We ran HISS on oxygen vacancy in amorphous In–Ga–Zn–O (In:Ga:Zn = 2:1:1) (electron chemical potential at the CBM, ½O$_2$ as the reservoir) (remark: a learned potential made the glass; not checked against measurements) and found that its standard deviation across samples of the minimum formation energy over all sites, charge +2 is 0.13 eV and its standard deviation across samples of the minimum formation energy over all sites, charge 0 is 0.26 eV.